Calculated properties

Al$_8$C$_3$Sn$_3$ in C2/m, monoclinic / PET-OMat-S (machine-learned potential) / formation energy: 0.2 eV per atom
Cr$_7$W in P2/m, monoclinic / SCAN (remark: doubtful: it includes the strain energy of another functional's geometry) / formation energy: 0.1 eV per atom
SnSrHf2O6 in Amm2 / PBE (remark: doubtful: it includes the strain energy of another functional's geometry) / formation energy: -3.0 eV per atom
Al3BSb2As2 in Pmm2 / PBE / formation energy: 0.0 eV per atom
NiO$_6$Ta$_2$ in P4$_2$/mnm, tetragonal / PBE+U / formation energy: -2.9 eV per atom
InAlBi2 in R-3m / r²SCAN+D4 (remark: doubtful: it includes the strain energy of another functional's geometry) / formation energy: 0.1 eV per atom
GePtRuSi in Pmc2$_1$, orthorhombic / PBE / formation energy: -0.5 eV per atom
N$_5$Nb$_2$VZr$_2$ in R3m, rhombohedral / PBEsol / formation energy: -1.5 eV per atom
Bi$_2$Th in P4/nmm, tetragonal / BLYP (remark: doubtful: it includes the strain energy of another functional's geometry) / formation energy: -0.5 eV per atom
C$_2$GeSi$_2$Sn in P3m1, trigonal / PBEsol / formation energy: 0.5 eV per atom
Au$_3$NbSe$_4$ in P$\bar{4}$3m, cubic / PBE / formation energy: -0.4 eV per atom
CuPt-ordered AlGaAs2 in R3m / PBEsol / formation energy: -0.4 eV per atom
AlAs$_3$P$_2$Sb$_4$ in I$\bar{4}$m2, tetragonal / PBEsol / formation energy: 0.3 eV per atom
AlGaNSb in P3m1, trigonal / PET-OMat-S (machine-learned potential) / formation energy: -0.1 eV per atom
CdSnO2 in P4mm / PBE (remark: doubtful: it includes the strain energy of another functional's geometry) / formation energy: -0.9 eV per atom
NaWO3 in Pm-3m / PBEsol / formation energy: -2.2 eV per atom